First-principles data

r2SCAN meta-GGA predicts that hexagonal Ir3Nb in P63/mmc, #194 has a crystal density of 18.75 g cm⁻³, a mean nearest-neighbour distance of 2.735 Å, a unit cell dimension a of 5.544 Å, a lattice parameter c of 4.455 Å and a mean nearest-neighbour (NN) distance of niobium for a coordination number of 12 of 2.765 Å. Measurements on Ir3Nb (L12, Pm-3m) find a density of 18.8 g/cm³. DFT (PBEsol) gives orthorhombic AuCaIn2 in Cmcm, #63 a DOS within ~0.4 eV of EF of 0.325 states/eV per atom. TM predicts that neutral Sc on the Zr site (ScZr) in tetragonal SScZr in P4/nmm, #129 (24-atom cell) has a DOS within ~0.4 eV of EF of 0.760 states/eV per atom. HSE06 hybrid DFT predicts that orthorhombic Co2Si2W in Fmmm, #69 has an atomic volume of 12.0 Å³/atom. HSE06 hybrid DFT predicts that the (010) surface of Pt2NiCuAl6 in Cm (4.1 Å film) (remark: doubtful) has a DOS within ~0.2 eV of EF of 0.363 states/eV per atom. HSE06 hybrid DFT predicts that the (100) surface plane of tetragonal Co3Mn4Rh in I4/mmm, #139 (6.1 Å film) has a DOS within ~0.2 eV of EF of 0.281 states/eV per atom, a spin polarization near EF of 5.25 % and a max. atomic spin moment ms of 4.069 Bohr magnetons. HSE06 hybrid DFT gives a neutral missing Cd atom (VCd) (next to 1 Se and 3 Te) in rhombohedral ordered Cd0.6Hg0.4Se0.2Te0.8 in R3m, #160 (40-atom cell) a calculated largest energy gap near the Fermi level of 0.554 eV and a calculated HOMO-LUMO energy gap ΔEHL of 0.000 eV. HSE06 hybrid DFT gives the (11-20) surface plane of rhombohedral CoIn2NiSb2 in R3m, #160 (6.5 Å film) (remark: doubtful: it includes the strain energy of another functional's geometry) a γ_surf of 0.89 J m⁻².